Calculated properties

HCO adsorbate on the Mo(321) slab with a pre-existing adlayer of 2.4 Cp rings/nm², surface cell area 1.67 nm²
functional: rev-vdW-DF2
remark: this method missed its lab check on clean surfaces; the layer rearranges into a lower form than its reference; the clean surface's cell may differ in width
adsorption energy difference from the bare surface (positive if weaker): 0.14 eV

HCOO adsorbed on Ir(211) precovered with 1.6 (Cp) per nm², 1.82 nm² cell
functional: r2SCAN+rVV10//rev-vdW-DF2
remark: the same calculation in rev-vdW-DF2 missed its lab check on clean surfaces; the clean surface's cell may differ in width
adsorption energy difference from the bare surface (positive if weaker): 0.02 eV

CH3 on the dmpd-covered Ru(0001) surface (1.3 dmpd nm⁻²), 1.59 nm² cell, dmpd: 2,4-dimethylpentadienyl
functional: optB88-vdW//rev-vdW-DF2
remark: the same calculation in rev-vdW-DF2 missed its lab check on clean surfaces; the clean surface's cell may differ in width
adsorption energy difference from the bare surface (positive if weaker): 0.15 eV